Calculated properties

crystal, space group, case, theory, remark, result
an isolated pair of neutral Os and Ir atoms, -, "lowest electronic state found, head-on collision, by centre-of-mass energy", scalar-relativistic MP2, not checked against measurements, minimum interatomic separation R_min in a collision at 300 eV 1.000 Å
c-boron nitride, -, "C–S complex (C_N–S_N), charge +1, spin 1/2, about Cs symmetry, nucleus: B with 4 N at 1.56 to 1.58 Å, 3.97 Å from the atom with the most spin", r²SCAN on HSE06 geometries, in a test radical the isotropic part was over 25% off the all-electron value, ¹¹B Fermi contact term A_iso 2.82 MHz; ¹¹B anisotropic hyperfine constant b (A∥ = a + 2b) 2.06 MHz
carbon (C), Fd-3m, "Al–Be complex (Al_C–Be_C), in its lowest form at each charge", DD-r²SCAN, -, "ΔV_rel (q = -1, E_F = E_V) 9.9 Å^3; V_rel (q = -1, E_F = CBM) 9.1 Å^3; strain derivative of the defect formation energy, dE_f/dε, for biaxial tension in the (001) plane, q = -1, E_F at the VBM -519 meV/%; minimum ∂E_form/∂ε over orientations, uniaxial tension along [110] with lateral relaxation, charge state -1, Fermi level at E_v -369 meV/%; max. dE_f/dε over orientations (uniaxial stress ∥ [110], tensile ε > 0, q = -1, E_F = E_VBM) -145 meV/%"
Al2O3 on gallium-terminated (001) GaSb, -, O atom (bonded to 2 Al at 1.73 to 1.80 Å and 1 Ga at 2.15 Å; 0.3 Å into the amorphous Al2O3 from the interface) in a stack, HSE06 ΔSCF, atoms' shifts narrowly missed their lab check; one small model of the interface, O 1s CLS vs. mean BE inside a-Al2O3 -0.86 eV
hydrogen-covered germanium (001) 2×1 surface, -, "reaction GaCl3(g) + H* → GaCl2* + HCl(g) (exchange with a surface group; the two bonds swap partners) at a surface Sn atom next to Ge, 2.56 nm² cell", r²SCAN+rVV10, not checked against measurements, activation barrier from the adsorbed state 1.08 eV; TS energy vs. separated reactants 0.15 eV; reverse activation barrier measured from the adsorbed final state 0.56 eV
Zn(C2H5)2 adsorbed on Ir(111) precovered with 1.9 hfac per nm², -, "1.61 nm² cell, hfac: hexafluoroacetylacetonate", rev-vdW-DF2, -, "shortest interfacial Zn–Ir bond, adsorbate Zn to surface Ir 2.39 Å; shortest interfacial C–Ir bond, adsorbate C to surface Ir 2.19 Å; length of the longest Zn-C bond within the adsorbed species 2.32 Å; d(Zn–H) in the adsorbate 1.82 Å; d(C–H) in the adsorbate 1.15 Å; d_max(C-C) within the adsorbate 1.52 Å"
short-circuited W(110)/Hf0.5Zr0.5O2(001)/W(110) capacitor with a polar Pca2_1 film, -, "8 cation planes thick, ordered alloy, bcc W strained to fit the film, abrupt single-domain model, polarization counted from cubic fluorite, with Zr in place of all the outermost cations at its top interface, at the top electrode", PBEsol with a finer k-mesh on r²SCAN+rVV10 geometries, the same calculation in r2SCAN+rVV10 missed its lab check; includes any change in the interface's bonding, ferroelectric modulation of the electron barrier height (polarisation away from minus towards the electrode) -0.46 eV
pristine Cu(111), -, "F atom (bonded to Ga) of intact adsorbed GaF3, coverage 1.14 per nm²", r²SCAN ΔSCF on r²SCAN+rVV10 geometries, "its lab check passed, but had no case like this", BE(F 1s) relative to the Fermi edge with single-line experimental calibration 683.14 eV
"third transition structure in water-induced Si-N bond breaking of the SiF3-N(SiH3)2 model cluster of silicon nitride, in aqueous solution", -, "2 further explicit waters, in pure water, associative path; at this point: Si-O breaks and H transfer", B3LYP-D4/C-PCM, -, Si–N distance to the leaving group 1.733 Å; magnitude of the imaginary vibrational frequency 42 cm^-1
cubic Y2O3, Ia-3, "Al on Y's site next to N on O's site, charge +3, on the Y site with 6 O at 2.25 to 2.33 Å", DFT-r2SCAN, -, Bader partial charge q on one yttrium atom lying 4.3 Å from the defect center 2.19 e; Bader partial charge q on one yttrium atom lying 4.4 Å from the defect center 2.21 e
N replacing O near the interface of an amorphous Al2O3 layer on amorphous InGaZnO4, -, 2.7 Å into the amorphous InGaZnO4 from interface 2, HISS, one site in one model; a metastable level in HSE06; the glass itself may hold the carrier; the defect moves or rebonds away from this site; a nearby site is lower; a lower state of another sort isn't counted; includes a wider rearrangement of the stack; an unsure charge correction; the same calculation in HSE06 missed its lab check, "trap energy E_T − E_V for the +4/+3 transition, with respect to the a-InGaZnO4 valence band 3.50 eV"
alpha-aluminium oxide, -, "Ga–H complex (Ga_Al–H_i), charge 0, spin 1/2, about C3 symmetry, nucleus: Al with 6 O at 1.85 to 1.98 Å, 3.67 Å from the atom with the most spin, mean of 3 alike, the lower in isotropic coupling's size of 2 such", PBEsol on HSE06 geometries, this charge is never the stable one; the isotropic part lacks core polarization, a_iso(²⁷Al) 3.69 MHz; ²⁷Al dipolar hyperfine coupling b (A_∥ = a_iso + 2b) 0.61 MHz
V_Si(H)_2 complex in the near-interface region of Si3N4 on Si(001), -, 1.2 Å into the Si from interface 1, DFT-HSE06, one site in one model; one charge is only metastable; includes a wider rearrangement of the stack; this method missed its lab check, defect level (+2/+1) above E_V of silicon -0.58 eV; defect level (+2/0) above E_V of silicon -0.83 eV; defect level (+1/0) above E_V of silicon -1.08 eV; defect level (0/-1) above E_V of silicon 2.07 eV; defect level (0/-2) above E_V of silicon 1.79 eV
monoclinic zirconium oxide, -, "Cl–H complex (Cl_O–H_i), charge +1, spin 1/2, on the O site with 3 Zr at a mean 2.09 Å, about C1 symmetry, nucleus: Zr with 7 O at 2.05 to 2.29 Å, 3.17 Å from the atom with the most spin", PBEsol on HSE06 geometries, not checked against measurements; this charge is never the stable one, C_Q(⁹¹Zr) -10.3 MHz
N2 adsorbed on Mo(110) precovered with 1.1 PhMe per nm², -, 1.75 nm² cell, r²SCAN+rVV10//rev-vdW-DF2, the same calculation in rev-vdW-DF2 missed its lab check on clean surfaces, adsorbate binding energy (negative = attractive) -1.83 eV
monoclinic HfO2, P21/c, "Ta on Hf's site next to Y on Hf's site, charge -1, spin 1/2, about C1 symmetry, nucleus: Ta with 7 O at 2.00 to 2.24 Å, part of the defect and with the most spin", r²SCAN on HSE06 geometries, "transition-metal guests' couplings missed their lab check; the orbital term is left out, and may be large; the isotropic part lacks core polarization; in a test radical the isotropic part was over 25% off the all-electron value", anisotropic hf constant b(¹⁸¹Ta) (defined by A∥ = a + 2b) -58.7 MHz
a-InGaO (In:Ga = 1:1), -, "Ga atom (bonded to 4 O; 3.02 Å from the defect) at an O vacancy (charge +2; the missing O was bonded to 1 In and 2 Ga; nearest metals Ga at 2.1 Å, In at 2.3 Å, Ga at 2.4 Å, Ga at 3.0 Å and In at 3.5 Å)", HSE06 on r²SCAN geometries, such values missed their lab check; a learned potential made the glass, ⁷¹Ga C_Q 10.2 MHz
amorphous In-Ga-Zn oxide (In:Ga:Zn = 2:3:1), -, "Ga atom (neighbours O at 1.83, 1.84 and 1.90 Å; nearest metal Zn at 2.91 Å; 1.83 Å from the defect) with the most spin in its sphere at an O vacancy (charge +1; the missing O was bonded to 1 In and 2 Ga; nearest metals Ga at 1.8 Å, In at 2.0 Å, Ga at 2.2 Å, Zn at 3.0 Å and In at 3.2 Å)", HSE06 on r²SCAN geometries, not checked against measurements; a learned potential made the glass; this method's Ga and In couplings were 30 to 70% too small in two measured radicals; the isotropic part lacks core polarization; this form is never the stable one in HSE06, ⁶⁹Ga Fermi-contact hyperfine constant 1282 MHz; gallium-69 principal hyperfine value of least magnitude 1213 MHz; intermediate-magnitude principal value of the ⁶⁹Ga hyperfine tensor 1218 MHz; principal value of A(⁶⁹Ga) with the largest magnitude 1414 MHz
substitutional Na on the Ti site in amorphous TiB2, -, mean over sites, DFT-r2SCAN, not checked against measurements; a learned potential made the glass; some hops end in hardly any well; sites were chosen for an easy hop of the host's atom, "migration barrier into a neighboring Ti vacancy 0.64 eV; ΔQ relative to Ti self-diffusion (ΔE_m − E_b, vacancy mechanism, E_b > 0 for attraction) -1.29 eV"
abstraction reaction Si(CH3)4 + NH2 → Si(CH2)(CH3)3 + NH3 in the gas phase, -, -, transition-state theory with Eckart tunneling on PBE0-D3(BJ)//ωB97X-D3(BJ), -, decadic logarithm of the reaction rate constant in cm³ per molecule per second at 100 °C in the high-pressure limit -14.3; decadic logarithm of the reaction rate constant in cm³ per molecule per second at 200 °C in the high-pressure limit -13.9; decadic logarithm of the reaction rate constant in cm³ per molecule per second at 300 °C in the high-pressure limit -13.7; decadic logarithm of the reaction rate constant in cm³ per molecule per second at 400 °C in the high-pressure limit -13.4
"hydroxylated β-Ga2O3(010), with 5.8 terminal OH and 5.8 bridging OH per nm²", -, "reaction O-GaEt2* + O3 → O-GaEt(CH2CH2-OOOH)* (oxidant's insertion; following O-H* + GaEt3 → O-GaEt2* + C2H6; the grafted Ga is bonded to one O and one OH of the surface), 1.37 nm² cell", rev-vdW-DF2//r²SCAN+rVV10, not checked against measurements; a higher saddle may lie on the way; a lower path may exist; an electron probably moves on adsorption; one determinant describes ozone poorly; the surface has already gained unpaired spins, activation barrier from the adsorbed state 0.81 eV
the reaction Ni(Me-amd)2(g) + 15 O3(g) → Ni(s) + 4 CO2(g) + 4 HCN(g) + 15 O2(g) + 7 H2O(g), -, "Me-amd: N,N'-dimethylacetamidinate", RPBE//rev-vdW-DF2, "this method missed its lab check, putting depositions too far uphill", "electronic contribution to the reaction energy -48.83 eV; free energy change of the reaction at 200 °C, 1 bar of each gas -58.85 eV; free energy change of the reaction at 300 °C, 1 bar of each gas -60.90 eV; free energy change of the reaction at 400 °C, 1 bar of each gas -62.91 eV"
zinc-blende indium monophosphide, -, "P–P complex (P_In–P_In), charge +2, atom: P with 4 P at 2.22 to 2.67 Å, part of the defect", r²SCAN ΔSCF, "such values missed their lab check, which had only other elements; one k-point can split like atoms by about 0.3 eV", ΔE_B(P 2p) relative to the perfect crystal 2.37 eV; P 2p initial-state CLS vs. defect-free bulk 2.21 eV; ΔE_B(P 2p) due to final-state effects (vs. the pristine host) 0.16 eV
scission of the Si-N bond of Si(NH2)2(OH)-NHSiH3 (a Si3N4 model cluster) by HF2⁻ in aqueous solution, -, "no further explicit waters, etchant at 1 mol/L, an alternative to the lowest path found, associative path", r²SCAN-D4/SMD//B3LYP-D4, this method missed its lab check; with so few waters the barrier may be far off; ωB97M-V's Si-N barriers are far below those from measured etch rates, maximum Gibbs energy rise from the reactants or any minimum to a later transition state at 25 °C 91.5 kJ mol⁻¹
bare RuAl(110), -, "ordered monolayer of the sulfonic acid C4H10O3S (R-SO3H → RSO3* + ½ H2, R = butyl), 3.19 molecules per nm², 2 per cell", rev-vdW-DF2, this kind of calculation missed its lab check; r2SCAN+rVV10's magnetism here may be an artefact, "ML thickness (top atom of uncoated substrate to top atom of film, leaving out H) 5.1 Å"
"hafnium-doped rocksalt Zn0.67Mg0.33O, dopant site fraction 4.17%, compensating cation-vacancy site fraction 4.17%", -, "stress-free, one quasi-random Zn28Mg16Hf2O48 cell", DFT-r2SCAN, the same calculation in r2SCAN+rVV10 missed its lab check, relative energy with respect to the wurtzite phase 6.4 meV per formula unit
"amorphous multicomponent oxide with In, Ga and Zn cations in a mole ratio of 2:1:3", -, "Zn atom (neighbours O at 1.96, 1.98, 2.14 and 2.37 Å; H at 1.61 Å; nearest metal Ga at 2.65 Å; 1.61 Å from the defect) at an O vacancy holding one H (charge -1; as H on metal; the missing O was bonded to 2 In, 1 Ga and 1 Zn; nearest metals In at 1.8 Å, In at 2.2 Å, Ga at 2.4 Å, Zn at 2.8 Å and Zn at 3.4 Å)", DFT-r2SCAN, "such values missed their lab check; a learned potential made the glass; it may ionize in a larger cell; metals trap two of the electrons, and in HSE06 such forms are almost never as stable as charge +1; includes a lasting rearrangement of the glass", nuclear quadrupole coupling constant C_Q of ⁶⁷Zn 34.1 MHz; EFG asymmetry parameter η 0.14
Cu-Al compound Cu3Al, Pmmn, "freestanding [010]-oriented nanowire, 0.49 nm in diameter,, with the a axis shorter than b, 8 atoms per repeat, as Al2Cu6", DFT-r2SCAN, "magnetic here, unlike the bulk, perhaps spuriously; another spin state competes", "g(E_F), electronic density of states per atom at the Fermi level 0.249 states/(eV atom)"
"H adatom on H-precovered (7.3 per nm²), Si-terminated tetragonal MoSi2(112)", -, 1.65 nm² cell, rev-vdW-DF2, -, sum of net atomic Bader charges over the adsorbate -0.32 e; adsorption-induced work function change 0.03 eV; highest-frequency harmonic mode of the adsorbate 1732 cm^-1
beta-Si3N4, P63/m, "Ag on Si's site, charge +1, spin 2, about Cs symmetry, nucleus: Ag with 4 N at 2.02 to 2.05 Å, part of the defect, 2.03 Å from the atom with the most spin", r²SCAN on HSE06 geometries, "transition-metal guests' couplings missed their lab check; the ground state is unsure; the orbital term is left out, and may be large", anisotropic ¹⁰⁷Ag hyperfine constant b (A_∥ = a + 2b) -1.73 MHz
"a single C adatom on bare NiSi(010), in the setting Pnma, whose b is the shortest axis", -, -, transition-state theory on r²SCAN+rVV10, "this method missed its lab check on barriers; a lower route may have been missed; probably depends on the cell's size; the thin slab distorts; the surface is metastable, as it has a lower form", hopping rate per path in the easiest direction at 25 °C 1.3e-09 s⁻¹; hopping rate per path in the easiest direction at 100 °C 3.5e-05 s⁻¹; hopping rate per path in the easiest direction at 250 °C 4.2 s⁻¹; hopping rate per path in the easiest direction at 400 °C 2800 s⁻¹
"Si(100)-(2×1), with one NH2 and one H on each dimer, and every NH2 on the same side of the row", -, "F atom (bonded to B; one of 3 alike) of intact adsorbed BF3, coverage 0.85 per nm²", r²SCAN ΔSCF on r²SCAN+rVV10 geometries, not checked against measurements, F 1s BE shift (reference: F attached to B in BF3 vapor) -4.73 eV; initial-state contribution to the F 1s core-level shift relative to F bonded to B in gas-phase BF3 -2.20 eV; final-state component ΔE_final of the F 1s shift from F bonded to B in BF3 gas -2.53 eV